Computed values

We ran r2SCAN on SrPt3Si2 [P6/mmm] (remark: doubtful) and found that its DOS within ~0.2 eV of EF is 0.493 states/eV per atom. When ordered In0.5Ga0.5O [P3m1] is calculated with rVV10, the DOS within ~0.2 eV of EF is 0.301 states/eV per atom. We ran SCAN on δ-WN [P-6m2] (shear strain of +2.25% between the [0001] and [1-100] directions) and found that its DOS within ~0.2 eV of EF is 0.482 states/eV per atom, its average electron speed at the Fermi level is 7.437 10⁵ m/s, its E_strain is 2.197 meV atom⁻¹ and its τ_shear is 3.090 GPa. When MnHfN2 [P3m1] is calculated with LDA+SOC, the DOS within ~0.2 eV of EF is 0.800 states/eV per atom. We ran TPSS on Mo4C3Si [Pmm2] and found that its DOS within ~0.2 eV of EF is 0.349 states/eV per atom. We ran PBEsol on MnPbAl2 [I4/mmm] and found that its DOS within ~0.2 eV of EF is 0.439 states/eV per atom, its average electron speed at the Fermi level is 6.401 10⁵ m/s, its degree of spin polarisation around EF is 2.21 %, its Voigt–Reuss–Hill shear modulus is 10.95 GPa, its isotropic Young's modulus in the Voigt–Reuss–Hill (VRH) scheme is 31.09 GPa and its C11 is 111.5 GPa. When Fe3Sn2Pb [P-6m2] is calculated with LDA, the DOS within ~0.2 eV of EF is 0.862 states/eV per atom, the degree of spin polarisation around EF is -24.83 % and the largest atomic spin magnetic moment is 2.199 Bohr magnetons. We ran optPBE-vdW on W2P3 [P-6m2] and found that its DOS within ~0.2 eV of EF is 0.255 states/eV per atom, its Voigt–Reuss–Hill shear modulus is 92.29 GPa, its isotropic Young's modulus in the Voigt–Reuss–Hill (VRH) scheme is 235.1 GPa, its C11 is 258.5 GPa, its C12 is 81.66 GPa and its C13 is 134.9 GPa. We ran PBEsol on HfScZn2 [Fm-3m] and found that its DOS within ~0.2 eV of EF is 0.910 states/eV per atom, its average electron speed at the Fermi level is 2.513 10⁵ m/s, its Voigt–Reuss–Hill shear modulus is 49.00 GPa, its isotropic Young's modulus in the Voigt–Reuss–Hill (VRH) scheme is 127.0 GPa, its C11 is 134.1 GPa and its C12 is 88.59 GPa. We ran PBEsol on TiVNb6 [P4/mmm] (on the lattice of TiVMo6) and found that its DOS within ~0.2 eV of EF is 1.461 states/eV per atom. We ran SCAN+rVV10 on Ti4GaSnN2 [P-6m2] (at the lattice parameters of Zr4GaSnN2) and found that its DOS within ~0.2 eV of EF is 0.690 states/eV per atom. When RuIr5 [Cmmm] is calculated with PBEsol+SOC, the DOS within ~0.2 eV of EF is 0.900 states/eV per atom. When WTiNb2C4 [Pmm2] is calculated with MS2, the DOS within ~0.2 eV of EF is 0.532 states/eV per atom. When ZrTa2CN2 [I4mm] is calculated with PBEsol (remark: doubtful: this method may have relaxed the cell to another structure than the given one), the DOS within ~0.2 eV of EF is 0.382 states/eV per atom, the directionally averaged bare plasma frequency is 8.270 eV, the Drude plasma energy ħω_p along the c axis is 6.047 eV, the directionally averaged resistivity–mean free path product is 6.415 10⁻¹⁶ Ω m² and the ρ0λ along c is 9.500 10⁻¹⁶ Ω m². When AgYAl [P63/mmc] is calculated with OFR2, the DOS within ~0.2 eV of EF is 0.561 states/eV per atom. When CaNi2P4 [I4/mmm] is calculated with PBEsol, the DOS within ~0.2 eV of EF is 0.267 states/eV per atom, the Voigt–Reuss–Hill shear modulus is 45.02 GPa, the isotropic Young's modulus in the Voigt–Reuss–Hill (VRH) scheme is 119.9 GPa, the C11 is 220.2 GPa, the C12 is 68.56 GPa and the C13 is 82.61 GPa.